Simulation summary

self-diffusion along a symmetrical (112̄1)[11̄00] tilt grain boundary in hexagonal close-packed ruthenium by PBEsol (remark: the same calculation in r2SCAN missed its lab check) → migration barrier of the Ru vacancy (along [1-100]) 1.17 eV, migration barrier of the Ru vacancy (along [11-2-6]) 1.30 eV, migration barrier of the Ru self-interstitial (along [1-100]) 0.46 eV, migration barrier of the Ru self-interstitial (along [11-2-6]) 0.46 eV
Ru self-diffusion along the coincidence interface of Ru(0001) with β-Si3N4(0001), matched at 25:3 surface cells, rotated by 30°, Si3N4 strained by 2.6% and 2.6% by r²SCAN (remark: this method missed its lab check; an idealized interface) → migration barrier of the Ru vacancy (along [2-1-10]) 1.93 eV, migration barrier of the Ru vacancy (along [01-10]) 1.93 eV